Simulation summary

HISS run on interstitial H in amorphous In-Ga oxide (In:Ga = 2:1) (remark: a learned potential made the glass; not checked against measurements; some of its traps are shallow in r2SCAN, and may ionise in a larger cell) finished: site-to-site spread (1σ) in the energy of an OH group next to two trapped electrons, referenced to the hydride, for charge state -1 = 0.61 eV
harmonic transition-state theory on optB88-vdW//rev-vdW-DF2 run on reaction NiCp(NO)* → Ni(cyclo[CCHCHCHCH])(NO)* + H* on Ni/Si-terminated NiSi(111) (remark: the same calculation in rev-vdW-DF2 missed its lab check on barriers) finished: log10(k_f/s⁻¹) at 200 °C = -4.0, log10(k_f/s⁻¹) at 300 °C = -1.1, log10(k_f/s⁻¹) at 400 °C = 1.0, log₁₀(k_−1/s⁻¹), reverse step, per site with θ = 1 for each reacting adsorbate, T = 300 °C = -2.3, log10 of the reactive sticking probability at 300 °C = 0.0
PBEsol + Kubo-Greenwood run on HfSi (hafnium monosilicide) [Pnma, #62], random distribution of hafnium vacancies, concentration 12% on the hafnium sublattice, 6.2 per 100 sites overall, frozen ions, orientationally averaged (remark: not checked against measurements; spin-orbit coupling, which is left out, would probably raise it) finished: residual electrical resistivity = 181 μΩ cm, concentration-normalised residual resistivity of the defects = 29 μΩ cm per % of sites
rev-vdW-DF2 run on Ru(dmbd)(CO) adsorbed on Ru(10-11), dmbd: 2,3-dimethylbutadiene finished: shortest Ru_ads–Ru_surf distance = 2.56 Å, shortest C-Ru distance (adsorbate C, surface Ru) = 2.11 Å, shortest O-Ru distance (adsorbate O, surface Ru) = 2.22 Å, max. Ru-C bond length (adsorbate) = 2.41 Å, d_max(C-C) within the adsorbate = 1.52 Å, length of the C–O bond in the adsorbed state = 1.24 Å